Computed values

- monoclinic potassium lithium molybdate (KLiMoO4) (Cm): MACE-MPA-0 (machine-learned potential) (remark: without LO-TO splitting) highest optical phonon frequency at Γ 881 cm^-1
- tetragonal Ca5OSe4 (I4/mmm): PBEsol heat of formation -2.1 eV atom⁻¹
- orthorhombic ZnHg2CdTe4 (Pmm2): r2SCAN maximum first-shell Hg–neighbour separation r_max 2.842 angstrom
- hexagonal titanium diboride: PBEsol (remark: without LO-TO splitting) highest optical phonon frequency at Γ 901 cm^-1
- tetragonal SnHfSr2O6 (I4/m): LDA frequency of the lowest Γ-point optical mode (negative values denote imaginary frequencies) -77.67 cm^-1
- Sb4S3Te3, two-dimensional crystal: HSEsol calculated band gap 1.2 eV
- monoclinic SnC3O8 (C2): PBEsol me* 0.70 mₑ
- rhombohedral HgCdSeTe (R3m), +1% biaxial strain in the (0001) plane: PBE volume 34 Å^3/atom
- cubic Ni3Mn (Pm-3m), -1.6% biaxial strain in the (110) plane: MACE-MPA-0 (machine-learned potential) E_strain 6.987 meV atom⁻¹, average in-plane stress (tensile positive) -6.236 GPa
- rhombohedral VSc4N5 (R-3m): MACE-MPA-0 (machine-learned potential) (remark: without LO-TO splitting) highest optical phonon frequency at Γ 635 cm^-1
- monoclinic SnSiGe2 (Pm), +4.5% shear strain between [001] and [010]: SevenNet-l3i5 (machine-learned potential) E_strain 3.829 meV atom⁻¹, shear component of the stress tensor 1.078 GPa
- orthorhombic Ga2InAs2Sb (Imm2), +1% biaxial strain in the (001) plane: PET-OMat-S (machine-learned potential) frequency of the lowest Γ-point optical mode (negative values denote imaginary frequencies) 50.75 cm^-1
- Li2Br3 (R-3c), at 2 GPa: r2SCAN+D4 electronic density of states near the Fermi level (within about 0.2 eV) 0.946 states/eV per atom
- alpha-titanium, -0.8% biaxial strain in the (0001) plane: GFN1-xTB (tight binding) frequency of the lowest Γ-point optical mode (negative values denote imaginary frequencies) 150.5 cm^-1
- Rb2CuV2O7 (Cc): PBE+U cell length a 7.084 angstrom, length of lattice vector b 14.65 angstrom, unit-cell edge length c 10.06 angstrom, conventional unit-cell parameter β 109.9 degrees
- tetragonal InCr2 (I4/mmm), +1.8% shear strain between [100] and [001]: PET-MAD-S 1.6 (machine-learned potential) E_strain 0.559 meV atom⁻¹, shear component of the stress tensor 0.700 GPa
- Pb3SeTe2 (P-3m1): optB88-vdW (remark: without LO-TO splitting) highest optical phonon frequency at Γ 124 cm^-1
- tetragonal palladium monoxide: PET-OMat-S (machine-learned potential) (remark: without LO-TO splitting) highest optical phonon frequency at Γ 604 cm^-1; vs lab value: highest zone-centre phonon 651 cm⁻¹ (B1g, highest of Raman-active modes only, Raman scattering)
- Cd3SeTe2 (I-4m2): PBEsol elastic modulus C33 54.70 GPa, elastic modulus C44 20.02 GPa, Poisson's ratio (Voigt–Reuss–Hill average) 0.354, longitudinal acoustic velocity (polycrystalline average) 3.315 km s⁻¹, transverse acoustic velocity vT in polycrystalline form 1.576 km s⁻¹, Debye temperature from elastic constants 166.1 K
- trigonal Mg4Hg2Se5Te (P3m1): SevenNet-l3i5 (machine-learned potential) frequency of the lowest Γ-point optical mode (negative values denote imaginary frequencies) 18.71 cm^-1
- rhombohedral SnMn2CoO6 (R3): r2SCAN+rVV10 (remark: doubtful: it includes the strain energy of another functional's geometry) heat of formation -1.8 eV atom⁻¹
- anhydrite (anhydrous calcium sulfate) (Cmcm), -2.4% biaxial strain in the (001) plane, other dimensions held: PBEsol frequency of the lowest Γ-point optical mode (negative values denote imaginary frequencies) 61.60 cm^-1, direction-averaged optical dielectric constant 2.800, directionally averaged long-wavelength refractive index 1.673; vs lab value: unstrained CaSO4 (anhydrite, Cmcm): electronic permittivity 2.5 (polycrystal, at optical frequencies), refractive index 1.575
- tetragonal magnesium monoxide (MgO) (P4_2/mnm): HSE06@PBE calculated minimum direct band gap 4.945 eV; vs lab value: MgO (cubic, Fm-3m): band gap 7.5 eV
- TiIn3O6 (R3): PET-OMat-S (machine-learned potential) (remark: without LO-TO splitting) highest optical phonon frequency at Γ 505 cm^-1
- beta-quartz silicon(IV) oxide, -1% biaxial strain in the (11-20) plane: PBE E_strain 1.895 meV atom⁻¹, average in-plane stress (tensile positive) -2.009 GPa
- AgCuF4 (P21/c), +2.4% shear strain between [001] and [010]: PBE+D3(BJ) calculated band gap 0.0 eV
- cubic TiZrCaBaO6 (F-43m), on the lattice of BaPbZrTiO6: PBEsol average nearest-neighbor distance 2.160 angstrom, ⟨dNN⟩ (Ca site, 12-fold coordination) 2.865 angstrom
- tetragonal Fe2YSi2 (I4/mmm): r2SCAN+rVV10 volume 15 Å^3/atom
- trigonal Sn2Si3C4Ge (P3m1), -2.25% biaxial strain in the (0001) plane: PBEsol calculated band gap 0.0 eV
- rhombohedral Pb4S2SeTe (R3m): HSE06 calculated minimum direct band gap 0.829 eV
- MoSSe, two-dimensional crystal: PBE+SOC (remark: doubtful) VBM depth below vacuum 5.2 eV
- half-Heusler SnPdZr, +1.5% biaxial strain in the (111) plane, other dimensions held: MACE-MPA-0 (machine-learned potential) (remark: without LO-TO splitting) highest optical phonon frequency at Γ 167 cm^-1